Computed values

hexagonal Cu₆GaSn in P6̄m2 by r2SCAN -> width of hyperbolic range 0.00 eV, mean interband ε2 from 800 to 2500 nm 17
FeCo7 in P4/mmm by r2SCAN -> width of hyperbolic range 0.00 eV, mean interband ε2 from 800 to 2500 nm 27
ScZrZn4 in Immm by r2SCAN -> width of hyperbolic range 0.00 eV, mean interband ε2 from 800 to 2500 nm 29
tetragonal ordered SrCu₂In₀.₅Ga₁.₅ in P4̄m2 by r2SCAN -> width of hyperbolic range 0.00 eV, mean interband ε2 from 800 to 2500 nm 35
hexagonal AgAu₅ in P6̄2m by r2SCAN -> width of hyperbolic range 0.00 eV, mean interband ε2 from 800 to 2500 nm 8.3
Pt2ZnGa4 in R-3m by r2SCAN -> width of hyperbolic range 0.00 eV, mean interband ε2 from 800 to 2500 nm 42
orthorhombic MgZn₆Ga₆ in Immm by r2SCAN -> width of hyperbolic range 0.00 eV, mean interband ε2 from 800 to 2500 nm 125
tetragonal MoRh₅In₄ in P4/mmm by r2SCAN -> width of hyperbolic range 0.00 eV, mean interband ε2 from 800 to 2500 nm 36
YSn3 in Amm2 by r2SCAN -> width of hyperbolic range 0.00 eV, mean interband ε2 from 800 to 2500 nm 65
rhombohedral AgZn₄Al₂ in R3̄m by r2SCAN -> width of hyperbolic range 0.00 eV, mean interband ε2 from 800 to 2500 nm 85
orthorhombic LaPdAl₄ in Cmcm by r2SCAN -> width of hyperbolic range 0.00 eV, mean interband ε2 from 800 to 2500 nm 40
orthorhombic Pu₃Co in Cmcm by r2SCAN -> width of hyperbolic range 0.00 eV, mean interband ε2 from 800 to 2500 nm 58
orthorhombic InSn₄Te₅ in Immm by r2SCAN+rVV10 -> width of hyperbolic range 0.00 eV, mean interband ε2 from 800 to 2500 nm 37
Ca2Ga2Sn in Cmmm by r2SCAN -> width of hyperbolic range 0.00 eV, mean interband ε2 from 800 to 2500 nm 22
tetragonal Mg₃ZrIn₄ in I4/mmm by r2SCAN -> width of hyperbolic range 0.00 eV, mean interband ε2 from 800 to 2500 nm 48
trigonal Y₂Pd₃PtIn₂ in P3m1 by r2SCAN -> width of hyperbolic range 0.00 eV, mean interband ε2 from 800 to 2500 nm 30
tetragonal MnNi₂Cu in I4̄m2 by r2SCAN -> width of hyperbolic range 0.00 eV, mean interband ε2 from 800 to 2500 nm 46
Sr2Ir3CuGa4 in P-4m2 by r2SCAN -> width of hyperbolic range 0.00 eV, mean interband ε2 from 800 to 2500 nm 41
LaAuAl in P-6m2 by r2SCAN -> width of hyperbolic range 0.00 eV, mean interband ε2 from 800 to 2500 nm 35
triclinic Ag₂Zn₆Ga₃ in P1̄ by r2SCAN -> width of hyperbolic range 0.00 eV, mean interband ε2 from 800 to 2500 nm 75
tetragonal LaScAu₂ in P4/mmm by r2SCAN -> width of hyperbolic range 0.00 eV, mean interband ε2 from 800 to 2500 nm 33
rhombohedral Y₂IrZn₁₆ in R3m by r2SCAN -> width of hyperbolic range 0.00 eV, mean interband ε2 from 800 to 2500 nm 56
tetragonal Sr₂ScPd₄Sn₃ in P4̄m2 by r2SCAN -> width of hyperbolic range 0.00 eV, mean interband ε2 from 800 to 2500 nm 35
Y6MgZn in I4/mmm by r2SCAN -> width of hyperbolic range 0.00 eV, mean interband ε2 from 800 to 2500 nm 30